According to DFT (LDA), a neutral Ge vacancy in ZrGeO4 (I41/a) (24-atom cell, from the pure elements) (remark: doubtful: it includes the strain energy of another functional's geometry) has an E$_f$ of 11.49 eV.
At the MACE-MPA-0 (machine-learned potential) level, a neutral vacant Se site ($\mathrm{Va_{Se}}$) (site 4 of 7) in TiPt$_3$SSe$_7$ (P3m1, no. 156) (36-atom host supercell, chemical potentials taken from the elemental phases) (remark: doubtful: it includes the strain energy of another functional's geometry) shows an E$_f$ of 1.35 eV.
According to MACE-MPA-0 (machine-learned potential), a neutral Ti-on-Hf antisite (site 2 of 2) in Hf2ZrTiO8 (Pm) (24-atom cell, from the pure elements) has an E$_f$ of 1.67 eV.
At the PBEsol+D3(BJ) level, a neutral Si antisite on the Mg site ($\mathrm{Si_{Mg}}$) in LiNbO3-type MgSiO$_3$ (40-atom host supercell, chemical potentials taken from the elemental phases) (remark: doubtful: it includes the strain energy of another functional's geometry) shows an E$_f$ of 5.78 eV.